r2SCAN+DMFT at 600 K gives K5Fe8S10 (I4/m) (double counting: following, bands: r2scan, kelvin: 600) a change in resistivity ρ on lowering the assumed scattering rate from Γ to Γ/10 of 0.00 %, a DMFT-calculated S²/ρ in the PM phase at 600 K of 0.5 μW/(cm K²) and a κ_e(600 K) from paramagnetic DMFT of 1.0 W m⁻¹ K⁻¹. r2SCAN+DMFT at 600 K with a fixed double counting gives D019 Ni3Sn (double counting: fixed, bands: r2scan, kelvin: 600) a change in resistivity ρ on lowering the assumed scattering rate from Γ to Γ/10 of 87 %. r2SCAN+DMFT at 600 K gives orthorhombic perovskite CaIrO3 (double counting: following, bands: r2scan, kelvin: 600) a change in resistivity ρ on lowering the assumed scattering rate from Γ to Γ/10 of 56 %. r2SCAN+DMFT at 600 K with a fixed double counting predicts that MnPd2 (Immm) (double counting: fixed, bands: r2scan, kelvin: 600) has a change in resistivity ρ on lowering the assumed scattering rate from Γ to Γ/10 of 30 %, a DMFT-calculated S²/ρ in the PM phase at 600 K of 16.1 μW/(cm K²) and a κ_e(600 K) from paramagnetic DMFT of 19.7 W m⁻¹ K⁻¹. r2SCAN+DMFT at 600 K predicts that WC-type VN (double counting: following, kelvin: 600) has a change in resistivity ρ on lowering the assumed scattering rate from Γ to Γ/10 of 86 %. r2SCAN+DMFT at 600 K with a fixed double counting gives Mn3Fe2 (P4132, #213) (double counting: fixed, bands: r2scan, kelvin: 600) a change in resistivity ρ on lowering the assumed scattering rate from Γ to Γ/10 of 1 %, a DMFT-calculated S²/ρ in the PM phase at 600 K of 0.5 μW/(cm K²) and a κ_e(600 K) from paramagnetic DMFT of 11.0 W m⁻¹ K⁻¹. r2SCAN+DMFT at 600 K with a fixed double counting predicts that V2Fe4GeSi (P4/mmm) has a change in resistivity ρ on lowering the assumed scattering rate from Γ to Γ/10 of 46 %. r2SCAN+DMFT at 600 K gives IrV2O6 (P21/c, #14) (double counting: following, bands: r2scan, kelvin: 600) a change in resistivity ρ on lowering the assumed scattering rate from Γ to Γ/10 of 45 % and a κ_e(600 K) from paramagnetic DMFT of 2.7 W m⁻¹ K⁻¹. r2SCAN+DMFT at 600 K with a fixed double counting predicts that Sc3MnCo4Ru4Al4 (P-43m, #215) (double counting: fixed, bands: r2scan, kelvin: 600) has a change in resistivity ρ on lowering the assumed scattering rate from Γ to Γ/10 of 77 %. r2SCAN+DMFT at 600 K predicts that Ba4ScCrW2O12 (R-3m, #166) (double counting: following, bands: r2scan, kelvin: 600) has a change in resistivity ρ on lowering the assumed scattering rate from Γ to Γ/10 of 50 %. r2SCAN+DMFT at 600 K with a fixed double counting predicts that Mn3Fe (Pmmm) has a change in resistivity ρ on lowering the assumed scattering rate from Γ to Γ/10 of 5 %, a DMFT-calculated S²/ρ in the PM phase at 600 K of 0.0 μW/(cm K²) and a κ_e(600 K) from paramagnetic DMFT of 14.0 W m⁻¹ K⁻¹. r2SCAN+DMFT at 600 K with a fixed double counting gives MnAg7 (Fm-3m, #225) (double counting: fixed, bands: r2scan, kelvin: 600) a change in resistivity ρ on lowering the assumed scattering rate from Γ to Γ/10 of 33 %, a DMFT-calculated S²/ρ in the PM phase at 600 K of 29.2 μW/(cm K²) and a κ_e(600 K) from paramagnetic DMFT of 42.9 W m⁻¹ K⁻¹. r2SCAN+DMFT at 600 K with a fixed double counting gives Ho6MgFeNi8Sb8 (F-43m, #216) (double counting: fixed, bands: r2scan, kelvin: 600) a change in resistivity ρ on lowering the assumed scattering rate from Γ to Γ/10 of 13 %, a DMFT-calculated S²/ρ in the PM phase at 600 K of 4.3 μW/(cm K²) and a κ_e(600 K) from paramagnetic DMFT of 3.1 W m⁻¹ K⁻¹. r2SCAN+DMFT at 600 K with a fixed double counting predicts that Mg2MnCu3Sb3 (Imm2, #44) (double counting: fixed, bands: r2scan, kelvin: 600) has a change in resistivity ρ on lowering the assumed scattering rate from Γ to Γ/10 of 27 % and a κ_e(600 K) from paramagnetic DMFT of 5.5 W m⁻¹ K⁻¹. r2SCAN+DMFT at 600 K with J = 1.1 eV and a fixed double counting predicts that Mn10FeGe9N20 (I-4, #82) (j: 1.1, double counting: fixed, bands: r2scan, kelvin: 600) has a change in resistivity ρ on lowering the assumed scattering rate from Γ to Γ/10 of 4 %, a DMFT-calculated S²/ρ in the PM phase at 600 K of 1.1 μW/(cm K²) and a κ_e(600 K) from paramagnetic DMFT of 0.3 W m⁻¹ K⁻¹. r2SCAN+DMFT at 600 K with a fixed double counting predicts that MnFeSi4 (P4/mmm, #123) has a change in resistivity ρ on lowering the assumed scattering rate from Γ to Γ/10 of 69 %. r2SCAN+DMFT at 600 K with a fixed double counting predicts that VO2 (P21/c, #14) (double counting: fixed, bands: r2scan, kelvin: 600) has a change in resistivity ρ on lowering the assumed scattering rate from Γ to Γ/10 of 13 % and a κ_e(600 K) from paramagnetic DMFT of 3.3 W m⁻¹ K⁻¹. r2SCAN+DMFT at 600 K gives Cu7O8 (Immm, #71) (double counting: following, bands: r2scan, kelvin: 600) a change in resistivity ρ on lowering the assumed scattering rate from Γ to Γ/10 of 21 % and a κ_e(600 K) from paramagnetic DMFT of 3.1 W m⁻¹ K⁻¹. r2SCAN+DMFT at 600 K with a fixed double counting predicts that LiFe2Ru6Al3 (Immm, #71) (double counting: fixed, bands: r2scan, kelvin: 600) has a change in resistivity ρ on lowering the assumed scattering rate from Γ to Γ/10 of 61 %.